Computed values

- cubic FeMn2Sn(110) surface in #216, 6.3 Å thick layer: HISS calculated E_gap 0.00 eV